Calculated properties

Task: estimate the at 0 K, r²SCAN+rVV10 result for TlSbP2Se6 (P2_1).
Answer: largest linear electro-optic coefficient at constant strain 10.42 pm/V, maximum clamped electro-optic figure of merit n³r 243.2 pm/V and maximum ratio of clamped n³r to the dielectric constant in the field direction 16.91 pm/V